With scalar-relativistic PBE0, we obtain for a neutral Co atom interacting with a neutral Ni atom in vacuum (lowest state found, referenced to the free atoms) (remark: not checked against measurements) a two-body interaction energy at 0.25 Å separation of 8054.1 eV, a two-body interaction energy at 0.3 Å separation of 5205.4 eV, a two-body interaction energy at 0.35 Å separation of 3551.0 eV, a two-body interaction energy at 0.4 Å separation of 2472.9 eV, a two-body interaction energy at 0.45 Å separation of 1689.3 eV and a two-body interaction energy at 0.5 Å separation of 1175.4 eV.
Calculations on a neutral Co atom interacting with a neutral Y atom in vacuum (lowest state found, referenced to the free atoms) with scalar-relativistic r2SCAN (remark: not checked against measurements; r2SCAN's free Co atom has a configuration that isn't the lowest in CCSD(T)) yield a two-body interaction energy at 0.9 Å separation of 166.8 eV, a two-body interaction energy at 1 Å separation of 97.33 eV, a two-body interaction energy at 1.1 Å separation of 57.02 eV, a two-body interaction energy at 1.2 Å separation of 32.64 eV, a two-body interaction energy at 1.3 Å separation of 17.66 eV and a two-body interaction energy at 1.4 Å separation of 8.563 eV.
With scalar-relativistic CCSD(T), we obtain for a neutral He atom interacting with a neutral I atom in vacuum (lowest state found, referenced to the free atoms) (remark: not checked against measurements) a two-body interaction energy at 0.8 Å separation of 62.76 eV, a two-body interaction energy at 0.9 Å separation of 40.25 eV, a two-body interaction energy at 1 Å separation of 26.55 eV, a two-body interaction energy at 1.1 Å separation of 18.08 eV, a two-body interaction energy at 1.2 Å separation of 12.63 eV and a two-body interaction energy at 1.3 Å separation of 8.987 eV.
Calculations on a neutral Ru atom interacting with a neutral Cd atom in vacuum (lowest state found, referenced to the free atoms) with scalar-relativistic r2SCAN (remark: not checked against measurements) yield a two-body interaction energy at 2.4 Å separation of -0.336 eV and a two-body interaction energy at 2.6 Å separation of -0.596 eV.
Calculations on a neutral V atom interacting with a neutral Pd atom in vacuum (lowest state found, referenced to the free atoms) with scalar-relativistic Hartree-Fock (remark: not checked against measurements) yield a two-body interaction energy at 1.2 Å separation of 46.22 eV, a two-body interaction energy at 1.3 Å separation of 29.33 eV, a two-body interaction energy at 1.4 Å separation of 18.91 eV, a two-body interaction energy at 1.5 Å separation of 12.53 eV, a two-body interaction energy at 1.6 Å separation of 8.332 eV and a two-body interaction energy at 1.8 Å separation of 3.321 eV.
Calculations on a neutral Si atom interacting with a neutral K atom in vacuum (lowest state found, referenced to the free atoms) with scalar-relativistic r2SCAN (remark: not checked against measurements) yield a two-body interaction energy at 1 Å separation of 82.40 eV, a two-body interaction energy at 1.1 Å separation of 54.44 eV, a two-body interaction energy at 1.2 Å separation of 35.96 eV, a two-body interaction energy at 1.3 Å separation of 23.97 eV, a two-body interaction energy at 1.4 Å separation of 16.21 eV and a two-body interaction energy at 1.5 Å separation of 11.14 eV.
With scalar-relativistic CCSD(T), we obtain for a neutral Cr atom interacting with a neutral W atom in vacuum (lowest state found, referenced to the free atoms) (remark: not checked against measurements; lacks spin-orbit coupling, which matters here) a two-body interaction energy at 1.1 Å separation of 68.17 eV, a two-body interaction energy at 1.4 Å separation of 8.586 eV, a two-body interaction energy at 1.5 Å separation of 2.636 eV and a two-body interaction energy at 2 Å separation of -1.949 eV.
Calculations on a neutral C atom interacting with a neutral Cr atom in vacuum (lowest state found, referenced to the free atoms) with scalar-relativistic CCSD(T) (remark: not checked against measurements) yield a two-body interaction energy at 0.35 Å separation of 870.7 eV, a two-body interaction energy at 0.4 Å separation of 626.7 eV, a two-body interaction energy at 0.45 Å separation of 462.9 eV, a two-body interaction energy at 0.5 Å separation of 344.0 eV, a two-body interaction energy at 0.6 Å separation of 187.1 eV and a two-body interaction energy at 0.7 Å separation of 102.0 eV.
With scalar-relativistic MP2, we obtain for a neutral Cr atom interacting with a neutral I atom in vacuum (lowest state found, referenced to the free atoms) (remark: not checked against measurements) a two-body interaction energy at 1.6 Å separation of 13.25 eV, a two-body interaction energy at 1.8 Å separation of 3.915 eV, a two-body interaction energy at 2 Å separation of -0.446 eV and a two-body interaction energy at 2.2 Å separation of -2.326 eV.
With scalar-relativistic Hartree-Fock, we obtain for a neutral K atom interacting with a neutral Nb atom in vacuum (lowest state found, referenced to the free atoms) (remark: not checked against measurements) a two-body interaction energy at 0.6 Å separation of 825.0 eV, a two-body interaction energy at 0.7 Å separation of 511.2 eV, a two-body interaction energy at 0.8 Å separation of 323.9 eV, a two-body interaction energy at 0.9 Å separation of 206.5 eV, a two-body interaction energy at 1 Å separation of 135.8 eV and a two-body interaction energy at 1.1 Å separation of 91.64 eV.
With scalar-relativistic Hartree-Fock, we obtain for a neutral N atom interacting with a neutral Xe atom in vacuum (lowest state found, referenced to the free atoms) (remark: not checked against measurements) a two-body interaction energy at 1.8 Å separation of 5.255 eV, a two-body interaction energy at 2 Å separation of 3.851 eV, a two-body interaction energy at 2.2 Å separation of 2.354 eV, a two-body interaction energy at 2.4 Å separation of 1.381 eV, a two-body interaction energy at 2.6 Å separation of 0.785 eV and a two-body interaction energy at 2.8 Å separation of 0.437 eV.
With scalar-relativistic CCSD(T), we obtain for an isolated pair of neutral Sr and Ta atoms (lowest electronic state found, relative to the separate atoms) (remark: not checked against measurements; lacks spin-orbit coupling, which matters here) a two-body interaction energy at 1.1 Å separation of 145.8 eV, a two-body interaction energy at 1.2 Å separation of 95.63 eV, a two-body interaction energy at 1.3 Å separation of 63.28 eV, a two-body interaction energy at 1.4 Å separation of 42.33 eV, a two-body interaction energy at 1.5 Å separation of 28.23 eV and a two-body interaction energy at 1.6 Å separation of 18.82 eV.
Calculations on a neutral Ag atom interacting with a neutral Hf atom in vacuum (lowest state found, referenced to the free atoms) with scalar-relativistic PBE0 (remark: not checked against measurements; lacks spin-orbit coupling, which matters here) yield a two-body interaction energy at 1.8 Å separation of 6.327 eV, a two-body interaction energy at 2 Å separation of 2.039 eV, a two-body interaction energy at 2.2 Å separation of 0.048 eV and a two-body interaction energy at 2.4 Å separation of -0.859 eV.
With scalar-relativistic Hartree-Fock, we obtain for a neutral Na atom interacting with a neutral Y atom in vacuum (lowest state found, referenced to the free atoms) (remark: not checked against measurements) a two-body interaction energy at 0.2 Å separation of 8186.7 eV, a two-body interaction energy at 0.25 Å separation of 5119.7 eV, a two-body interaction energy at 0.3 Å separation of 3345.0 eV, a two-body interaction energy at 0.35 Å separation of 2282.4 eV, a two-body interaction energy at 0.4 Å separation of 1624.2 eV and a two-body interaction energy at 0.45 Å separation of 1197.7 eV.
With scalar-relativistic r2SCAN, we obtain for a neutral Mg atom interacting with a neutral Sc atom in vacuum (lowest state found, referenced to the free atoms) (remark: not checked against measurements) a two-body interaction energy at 1.6 Å separation of 7.892 eV, a two-body interaction energy at 1.8 Å separation of 4.298 eV, a two-body interaction energy at 2 Å separation of 2.209 eV, a two-body interaction energy at 2.2 Å separation of 0.967 eV, a two-body interaction energy at 2.4 Å separation of 0.249 eV and a two-body interaction energy at 2.6 Å separation of -0.116 eV.
With scalar-relativistic ωB97M-V, we obtain for a neutral Ca atom interacting with a neutral Mn atom in vacuum (lowest state found, referenced to the free atoms) (remark: not checked against measurements) a two-body interaction energy at 1.1 Å separation of 42.94 eV, a two-body interaction energy at 1.2 Å separation of 27.88 eV, a two-body interaction energy at 1.3 Å separation of 18.30 eV, a two-body interaction energy at 1.4 Å separation of 12.31 eV, a two-body interaction energy at 1.5 Å separation of 8.331 eV and a two-body interaction energy at 1.6 Å separation of 5.947 eV.
With scalar-relativistic LDA, we obtain for a neutral He atom interacting with a neutral Zn atom in vacuum (lowest state found, referenced to the free atoms) (remark: not checked against measurements) a two-body interaction energy at 0.6 Å separation of 78.67 eV, a two-body interaction energy at 0.7 Å separation of 47.86 eV, a two-body interaction energy at 0.8 Å separation of 29.50 eV, a two-body interaction energy at 0.9 Å separation of 18.46 eV, a two-body interaction energy at 1 Å separation of 11.81 eV and a two-body interaction energy at 1.1 Å separation of 7.774 eV.
With scalar-relativistic MP2, we obtain for a neutral V atom interacting with a neutral Fe atom in vacuum (lowest state found, referenced to the free atoms) (remark: not checked against measurements) a two-body interaction energy at 0.6 Å separation of 528.8 eV, a two-body interaction energy at 0.7 Å separation of 276.1 eV, a two-body interaction energy at 0.8 Å separation of 150.5 eV and a two-body interaction energy at 0.9 Å separation of 82.72 eV.
Calculations on a neutral He atom interacting with a neutral Na atom in vacuum (lowest state found, referenced to the free atoms) with scalar-relativistic MP2 (remark: not checked against measurements) yield a two-body interaction energy at 0.25 Å separation of 360.1 eV, a two-body interaction energy at 0.3 Å separation of 243.3 eV, a two-body interaction energy at 0.35 Å separation of 173.5 eV, a two-body interaction energy at 0.4 Å separation of 130.0 eV, a two-body interaction energy at 0.45 Å separation of 101.9 eV and a two-body interaction energy at 0.5 Å separation of 82.58 eV.
Calculations on a neutral Ti atom interacting with a neutral Y atom in vacuum (lowest state found, referenced to the free atoms) with scalar-relativistic Hartree-Fock (remark: not checked against measurements) yield a two-body interaction energy at 2 Å separation of 3.657 eV and a two-body interaction energy at 2.2 Å separation of 1.982 eV.
With scalar-relativistic MP2, we obtain for an isolated pair of neutral Ba and Pb atoms (lowest electronic state found, relative to the separate atoms) (remark: not checked against measurements; lacks spin-orbit coupling, which matters here) a two-body interaction energy at 2 Å separation of 8.979 eV, a two-body interaction energy at 2.2 Å separation of 3.824 eV, a two-body interaction energy at 2.4 Å separation of 1.372 eV, a two-body interaction energy at 2.6 Å separation of 0.306 eV and a two-body interaction energy at 2.8 Å separation of -0.531 eV.
With scalar-relativistic CCSD(T), we obtain for an isolated pair of neutral Sr and Re atoms (lowest electronic state found, relative to the separate atoms) (remark: not checked against measurements; lacks spin-orbit coupling, which matters here) a two-body interaction energy at 1.8 Å separation of 6.665 eV, a two-body interaction energy at 2 Å separation of 2.871 eV, a two-body interaction energy at 2.2 Å separation of 1.461 eV, a two-body interaction energy at 2.4 Å separation of 0.994 eV and a two-body interaction energy at 2.6 Å separation of 0.659 eV.
With scalar-relativistic ωB97M-V, we obtain for an isolated pair of neutral F and Lu atoms (lowest electronic state found, relative to the separate atoms) (remark: not checked against measurements) a two-body interaction energy at 0.5 Å separation of 928.2 eV, a two-body interaction energy at 0.6 Å separation of 504.4 eV, a two-body interaction energy at 0.7 Å separation of 279.1 eV, a two-body interaction energy at 0.8 Å separation of 158.2 eV, a two-body interaction energy at 0.9 Å separation of 92.05 eV and a two-body interaction energy at 1 Å separation of 53.99 eV.
Calculations on an isolated pair of neutral Sc and In atoms (lowest electronic state found, relative to the separate atoms) with scalar-relativistic CCSD(T) (remark: not checked against measurements) yield a two-body interaction energy at 2.4 Å separation of -0.005 eV and a two-body interaction energy at 2.6 Å separation of -0.547 eV.
Calculations on a neutral Sr atom interacting with a neutral Zr atom in vacuum (lowest state found, referenced to the free atoms) with scalar-relativistic LDA (remark: not checked against measurements) yield a two-body interaction energy at 2.2 Å separation of 0.191 eV, a two-body interaction energy at 2.4 Å separation of -0.622 eV and a two-body interaction energy at 2.6 Å separation of -1.049 eV.
With scalar-relativistic Hartree-Fock, we obtain for a neutral Co atom interacting with a neutral Rh atom in vacuum (lowest state found, referenced to the free atoms) (remark: not checked against measurements) a two-body interaction energy at 0.3 Å separation of 7808.6 eV, a two-body interaction energy at 0.35 Å separation of 5246.3 eV, a two-body interaction energy at 0.4 Å separation of 3639.5 eV, a two-body interaction energy at 0.45 Å separation of 2600.4 eV, a two-body interaction energy at 0.5 Å separation of 1911.9 eV and a two-body interaction energy at 0.6 Å separation of 1019.6 eV.
With scalar-relativistic Hartree-Fock, we obtain for an isolated pair of neutral Mn and Xe atoms (lowest electronic state found, relative to the separate atoms) (remark: not checked against measurements) a two-body interaction energy at 0.3 Å separation of 8430.9 eV, a two-body interaction energy at 0.35 Å separation of 5709.8 eV, a two-body interaction energy at 0.4 Å separation of 4017.6 eV, a two-body interaction energy at 0.45 Å separation of 2899.1 eV, a two-body interaction energy at 0.5 Å separation of 2091.3 eV and a two-body interaction energy at 0.6 Å separation of 1133.5 eV.
With scalar-relativistic r2SCAN, we obtain for a neutral Nb atom interacting with a neutral Ba atom in vacuum (lowest state found, referenced to the free atoms) (remark: not checked against measurements) a two-body interaction energy at 1.4 Å separation of 53.31 eV, a two-body interaction energy at 1.5 Å separation of 35.08 eV, a two-body interaction energy at 1.6 Å separation of 22.65 eV, a two-body interaction energy at 1.8 Å separation of 8.695 eV, a two-body interaction energy at 2 Å separation of 2.658 eV and a two-body interaction energy at 2.2 Å separation of 0.024 eV.
Calculations on an isolated pair of neutral Ba and Tl atoms (lowest electronic state found, relative to the separate atoms) with scalar-relativistic r2SCAN (remark: not checked against measurements; lacks spin-orbit coupling, which matters here) yield a two-body interaction energy at 1.2 Å separation of 161.2 eV, a two-body interaction energy at 1.3 Å separation of 108.7 eV, a two-body interaction energy at 1.4 Å separation of 74.54 eV, a two-body interaction energy at 1.5 Å separation of 51.75 eV, a two-body interaction energy at 1.6 Å separation of 36.21 eV and a two-body interaction energy at 1.8 Å separation of 17.87 eV.
Calculations on an isolated pair of neutral Ne and Cs atoms (lowest electronic state found, relative to the separate atoms) with scalar-relativistic PBE0 (remark: not checked against measurements; the basis may hold a barely bound electron too tightly) yield a two-body interaction energy at 0.35 Å separation of 2776.4 eV.
Calculations on an isolated pair of neutral Ir and Pt atoms (lowest electronic state found, relative to the separate atoms) with scalar-relativistic PBE0 (remark: not checked against measurements) yield a two-body interaction energy at 1 Å separation of 317.0 eV.
With scalar-relativistic CCSD(T), we obtain for a neutral Sr atom interacting with a neutral Tc atom in vacuum (lowest state found, referenced to the free atoms) (remark: not checked against measurements) a two-body interaction energy at 0.45 Å separation of 3386.4 eV, a two-body interaction energy at 0.5 Å separation of 2418.5 eV, a two-body interaction energy at 0.6 Å separation of 1338.8 eV, a two-body interaction energy at 0.7 Å separation of 804.6 eV, a two-body interaction energy at 0.8 Å separation of 500.3 eV and a two-body interaction energy at 0.9 Å separation of 311.6 eV.